We ran r²SCAN on Cu₅Sn₄ (P1, triclinic) and found that its density is 8.30 g cm⁻³, its energy above the lowest-energy combination of other phases is 43 meV atom⁻¹, its cohesive energy Ec is 3.57 eV per atom and its Fermi-level density of states is 0.34 per eV per atom.
We ran r²SCAN+rVV10 on Hg₂ZnSe₃ (Cc, monoclinic) and found that its density is 7.33 g cm⁻³, its energy above the lowest-energy combination of other phases is 23 meV atom⁻¹ and its cohesive energy Ec is 2.30 eV per atom.
We ran r²SCAN on Nb₅MoC₆ (Pmma, orthorhombic) and found that its density is 7.91 g cm⁻³, its energy above the lowest-energy combination of other phases is 46 meV atom⁻¹, its cohesive energy Ec is 7.47 eV per atom and its Fermi-level density of states is 0.36 per eV per atom.
When Al₃RhS₆ (Fdd2, orthorhombic) is calculated with r²SCAN+D4, the density is 3.54 g cm⁻³ and the energy above the lowest-energy combination of other phases is 71 meV atom⁻¹.
We ran r²SCAN on IrPd₂₀AgGe₈Te₆ (Cm, monoclinic) and found that its density is 9.84 g cm⁻³, its energy above the lowest-energy combination of other phases is 62 meV atom⁻¹, its cohesive energy Ec is 4.19 eV per atom and its Fermi-level density of states is 0.31 per eV per atom.
When MnPd4In (Cmcm) is calculated with r²SCAN, the density is 10.52 g cm⁻³, the energy above the lowest-energy combination of other phases is 25 meV atom⁻¹, the cohesive energy Ec is 4.17 eV per atom and the Fermi-level density of states is 0.36 per eV per atom.
We ran r²SCAN on Bi₂In₃O₅F₅ (P-1, triclinic) and found that its density is 7.52 g cm⁻³, its energy above the lowest-energy combination of other phases is 36 meV atom⁻¹ and its cohesive energy Ec is 4.16 eV per atom.
When Ca₄Ge₂S₃ (P-3m1, trigonal) is calculated with r²SCAN+rVV10, the density is 3.26 g cm⁻³, the energy above the lowest-energy combination of other phases is 11 meV atom⁻¹ and the cohesive energy Ec is 4.75 eV per atom.
When Ta₂WB₂C₂ (P6₃/mmc, hexagonal) is calculated with r²SCAN, the density is 13.12 g cm⁻³, the cohesive energy Ec is 7.61 eV per atom and the Fermi-level density of states is 0.57 per eV per atom.
We ran r²SCAN on ordered Cd₀.₅Zn₀.₅Se₀.₅S₀.₅ (R3m, rhombohedral) and found that its density is 5.01 g cm⁻³, its energy above the lowest-energy combination of other phases is 86 meV atom⁻¹ and its cohesive energy Ec is 2.79 eV per atom.
We ran r²SCAN on Ru₃Al₂Si (Cmmm, orthorhombic) and found that its density is 8.28 g cm⁻³, its energy above the lowest-energy combination of other phases is -4 meV atom⁻¹, its cohesive energy Ec is 5.88 eV per atom and its Fermi-level density of states is 0.58 per eV per atom.
When AgS₂ (Pa-3, cubic) is calculated with r²SCAN+rVV10, the density is 4.89 g cm⁻³, the energy above the lowest-energy combination of other phases is -39 meV atom⁻¹, the cohesive energy Ec is 3.20 eV per atom and the Fermi-level density of states is 0.44 per eV per atom.
We ran r²SCAN+rVV10 on KLaCu₂Sb₂S₆ (Pmn2₁, orthorhombic) and found that its density is 4.54 g cm⁻³, its energy above the lowest-energy combination of other phases is 36 meV atom⁻¹ and its cohesive energy Ec is 4.06 eV per atom.
We ran r²SCAN+rVV10 on Al₃BO₆ (Pnma, orthorhombic) and found that its density is 3.79 g cm⁻³, its energy above the lowest-energy combination of other phases is 5 meV atom⁻¹ and its cohesive energy Ec is 6.65 eV per atom.
We ran r²SCAN on Ca₂MgGeS₄ (P3m1, trigonal) and found that its density is 2.97 g cm⁻³, its energy above the lowest-energy combination of other phases is 60 meV atom⁻¹ and its cohesive energy Ec is 4.38 eV per atom.
When Ti6AlGe (P-6m2) is calculated with r²SCAN, the density is 4.95 g cm⁻³, the energy above the lowest-energy combination of other phases is 34 meV atom⁻¹, the cohesive energy Ec is 4.81 eV per atom and the Fermi-level density of states is 0.61 per eV per atom.